Formula; Symmetry; Theory; Calculated E_CBM − E_VBM over the mesh k-points only (may exceed the true Eg, taken as 0 if below 0.1 eV) [eV]
orthorhombic EuAu3In3; Pmmn; PBE+U; 0.00
Mn6O11F; Amm2; r²SCAN; 0.00
monoclinic Bi4NiGa7O18; P2; PBE+U; 0.57
EuCo3Ga2; P6/mmm; PBE+U; 0.00
NiZnZrO4; C2; PBE+U; 3.03
monoclinic Fe2NiP2O8; P2_1/c; r²SCAN; 0.88
Na2MnF6; P-3m1; r²SCAN; 3.09
trigonal Ba5V3Mn2O15; P-3m1; PBE+U; 0.00
monoclinic CsTlMnO2; C2/m; PBE+U; 1.76
orthorhombic TlTiV2F10; Fdd2; PBE+U; 0.00
monoclinic KZnCoF6; C2/m; r²SCAN; 0.98
filled skutterudite EuPt4Ge12; -; PBE+U; 0.00
orthorhombic V4Ni2O9F3; Amm2; PBE+U; 1.46
hexagonal Fe3GeC2; P6_3/mmc; PBE; 0.00
monoclinic Co2SiO4; P2_1/c; PBE+U; 2.70
triclinic MgLa2CrO6; P-1; r²SCAN; 0.19